Q: What does LAK on r2SCAN geometries give for a Ga atom (bonded to 4 O; 3.00 Å from the defect) at interstitial H (charge -1; as H on metal; nearest metals Zn at 1.7 Å, Zn at 1.7 Å, Ga at 2.6 Å, Ga at 3.0 Å and Zn at 3.4 Å) in amorphous ternary oxide containing gallium and zinc in a mole ratio of 1 to 1 (remark: such values missed their lab check; a learned potential made the glass; the structure isn't a minimum in HSE06; usually not the lowest form at this charge)?
A: The quadrupole coupling C_Q of ⁷¹Ga is -23.9 MHz.

Task: estimate the r²SCAN result for a Ga atom (bonded to 4 O; 3.11 Å from the defect) at interstitial H (charge -1; as a hydroxyl; nearest metals Ga at 2.3 Å, Ga at 2.4 Å, Ga at 2.4 Å, Zn at 2.7 Å and Ga at 3.1 Å) in amorphous ternary oxide containing gallium and zinc in a mole ratio of 5 to 1 (remark: such values missed their lab check; a learned potential made the glass; metals trap two of the electrons; includes a lasting rearrangement of the glass).
Answer: quadrupole coupling C_Q of ⁷¹Ga -25.1 MHz and field-gradient asymmetry η 0.39

Q: What does r²SCAN give for a Ga atom (bonded to 4 O; to 5 O without the defect; 1.95 Å from the defect) at an O vacancy (charge 0; the missing O was bonded to 4 Ga; nearest metals Ga at 1.5 Å, Ga at 2.0 Å, Ga at 2.3 Å, Ga at 2.4 Å and Ga at 3.3 Å) in amorphous ternary oxide containing indium and gallium in a mole ratio of 1 to 5 (remark: such values missed their lab check; a learned potential made the glass)?
A: The quadrupole coupling C_Q of ⁷¹Ga is 13.6 MHz and the field-gradient asymmetry η is 0.62.

Q: What does r²SCAN give for a Ga atom (with a share of the trapped electrons; neighbours O at 1.84, 1.91 and 2.02 Å; nearest metal Ga at 2.43 Å; 2.09 Å from the defect) at an O vacancy holding one H (charge -1; as H on metal; the missing O was bonded to 2 Ga and 1 Zn; nearest metals Ga at 1.4 Å, Ga at 2.1 Å, Zn at 2.6 Å, Ga at 2.9 Å and Ga at 3.1 Å) in a-InGaZnO (In:Ga:Zn = 1:2:1) (remark: such values missed their lab check; a learned potential made the glass; it may ionize in a larger cell; metals trap two of the electrons, and in HSE06 such forms are almost never as stable as charge +1; the sign means little, as η is near 1)?
A: The quadrupole coupling C_Q of ⁷¹Ga is -25.9 MHz and the field-gradient asymmetry η is 0.90.